{"compound": "ordered Cd0.5Zn0.5O", "space_group": "P3m1, no. 156", "method": "TASK", "calculated smallest direct gap [eV]": 1.156}